orthorhombic Sn2SiC3 (Imm2, #44) | PET-OMAD-S (machine-learned potential) | formation energy from the elements 0.47 eV atom⁻¹
monoclinic Zn7Se2S4Te (Cm, #8) | PBEsol | formation energy from the elements -0.70 eV atom⁻¹
orthorhombic InCd2PN4 (Pmn2_1, #31) | r2SCAN+D4 (remark: doubtful: it includes the strain energy of another functional's geometry) | formation energy from the elements -0.26 eV atom⁻¹
rhombohedral Al3In4As2Sb5 (R3m, #160) | HSE06 | formation energy from the elements -0.27 eV atom⁻¹
triclinic W2O2I3Br5 (P1, #1) | LDA (remark: doubtful: it includes the strain energy of another functional's geometry) | formation energy from the elements -1.17 eV atom⁻¹
hexagonal SnAlLa (P-6m2, #187) | PBEsol | formation energy from the elements -0.63 eV atom⁻¹
tetragonal In3CuAs2Se2 (P-4m2, #115) | HSE06 | formation energy from the elements -0.47 eV atom⁻¹
monoclinic ordered Sn0.25Ge0.375Si0.375 (Cm, #8) | r²SCAN | formation energy from the elements 0.08 eV atom⁻¹
cubic Ta2Ca2O7 (Fd-3m, #227) | r²SCAN | formation energy from the elements -3.31 eV atom⁻¹
rhombohedral GaAl4As3Bi2 (R3m, #160) | optPBE-vdW (remark: doubtful: it includes the strain energy of another functional's geometry) | formation energy from the elements -0.24 eV atom⁻¹
cubic Co3Mn (Pm-3m, #221) | HSE06 (remark: doubtful: it includes the strain energy of another functional's geometry) | formation energy from the elements -0.19 eV atom⁻¹
tetragonal PbMnAg2S4 (I-42m, #121) | PET-OMat-S (machine-learned potential) | formation energy from the elements -0.29 eV atom⁻¹
rhombohedral ordered Zr0.25Ti0.75Se2 (R-3m, #166) | r2SCAN+rVV10 (remark: doubtful: it includes the strain energy of another functional's geometry) | formation energy from the elements -1.34 eV atom⁻¹
Pb3HgSnTe5 (R3m) | optB86b-vdW (remark: doubtful: it includes the strain energy of another functional's geometry) | formation energy from the elements -0.28 eV atom⁻¹
tetragonal AuTiZr (I4mm, #107) | MS2 (remark: doubtful: it includes the strain energy of another functional's geometry) | formation energy from the elements -0.43 eV atom⁻¹
trigonal SnHf4S6Se4 (P3m1, #156) | HSE06+D3(BJ) (remark: doubtful: it includes the strain energy of another functional's geometry) | formation energy from the elements -1.49 eV atom⁻¹
orthorhombic Al3GaInN5 (Imm2, #44) | r²SCAN | formation energy from the elements -1.11 eV atom⁻¹
Au3Cu (Pmm2) | PBEsol | formation energy from the elements 0.02 eV atom⁻¹; vs measured: Au3Cu (phase not stated): formation enthalpy -16.1 kJ/mol (298 K)
orthorhombic PbCu2Te3 (Imm2, #44) | SevenNet-0 (machine-learned potential) (remark: doubtful: it relaxed to a cell whose proportions differ from the given one's by over 8%) | formation energy from the elements -0.15 eV atom⁻¹
tetragonal GaAgAuPd (I-4m2, #119) | PBEsol | formation energy from the elements -0.25 eV atom⁻¹
rhombohedral ordered Cs0.5Na0.5H (R3m, #160) | r²SCAN | formation energy from the elements -0.17 eV atom⁻¹
Y2ZnIn (Amm2) | PET-MAD-S 1.6 (machine-learned potential) | formation energy from the elements -0.50 eV atom⁻¹
tetragonal ordered TiZn0.75Hg0.25 (I4/mmm, #139) | BEEF-vdW | formation energy from the elements -0.07 eV atom⁻¹
orthorhombic HgCd2Mg2S5 (Imm2, #44) | r²SCAN | formation energy from the elements -1.04 eV atom⁻¹